First-principles data

When the O PKA in hafnium(IV) oxide (monoclinic baddeleyite structure, axes a < b < c, β = 99°, bonded to 4 Hf, 192-atom cell at 0 K, kicked about 3° off the line of one of its bonds, towards that neighbour, 3° from pointing at a bonded neighbour, 53° from the c axis, on a line that passes 0.1 Å from the Hf atom 2.1 Å ahead, one trajectory after a recoil of 35.7 eV) is calculated with r²SCAN molecular dynamics, the final N_vac(Hf) is 0.00, the final N_vac(O) is 1, the residual misplaced atom count (interstitial, shifted or anti-site) is 2, the N_repl (same-species replacements) is 1 and the final PKA displacement is 4.4 Å.